DFT results

crystal; space group; case; method; result
Ru4Ni; Immm; (001) surface, 6.5 Å film; r2SCAN+rVV10; surface energy 3.22 J/m^2
K2Li2SnTe4; -; (110) slab, film thickness ~9 Å, plane indexed on the ordered lattice, Se replacing the outermost Te atoms; TM; ionization potential 5.51 eV
Sc5O2; C2/c; -; r2SCAN; formation energy from the elements -1.79 eV/atom
PtNiAl2; -; (110) slab, approx. thickness 8 Å, Fe instead of the outermost Al; PBEsol; work function Φ 4.80 eV
Hf3N2O3; Cmc21; neutral N self-interstitial, 32-atom supercell; Hartree-Fock; "total spin magnetic moment of the cell 1 μB; largest local spin magnetic moment μ_spin 0.355 μB"
La6SiGe2Se3; C2/m; -; HSE06; calculated HOMO-LUMO gap 0.000 eV
LaYAuZn; F-43m; neutral La-on-Au antisite, 32-atom cell, from the pure elements; PET-OMat-S (machine-learned potential); formation energy 2.50 eV
Zn4SnPbTe8; Amm2; -; LDA; calculated Eg 0.00 eV